crystal	symmetry	system	method	calculated band gap [eV]	measured
TiMoTe4	Pmmn, No. 59	in the ZrMoTe4 lattice	HSE06	0.00	-
B19 MoRh	Pmma, No. 51	+1.5% shear, axes [100] and [001]	LDA	0.00	unstrained MoRh (phase not stated): band gap 0 eV (a metal, no gap)
Mg2CdHg4Te7	R3m, No. 160	-	HSE12s	0.66	-
w-boron nitride	-	(11-20) biaxial strain, ε = +1%	PBEsol+D3(BJ)	4.95	unstrained BN (hexagonal, P63/mmc): band gap 6.5 eV (approximate)
Cd3ZnS3Te	P3m1, No. 156	-	BEEF-vdW	0.00	-
Nb2Cr3Mo	R-3m, No. 166	(0001) biaxial strain, ε∥ = +1%, ε⊥ = 0	HSE06	0.00	-
HgZnCdSe3	Cc, No. 9	+2% strain along [010], no Poisson relaxation	TASK	1.26	-
AuSBr	P-1	-	optB88-vdW	0.26	-
YTeI	Pmmn, No. 59	-	r2SCAN+rVV10	1.67	-
ZrSn2S3Se3	P3m1	-0.75% uniaxial strain along [11-20]	HSE06+D3(BJ)	1.17	-
Al2NP	Pmc2_1, No. 26	uniaxial strain ∥ [010]: -3%	r2SCAN	1.18	-
Be4IrIn	F-43m, No. 216	in the Be4IrAl lattice	MS2	0.27	-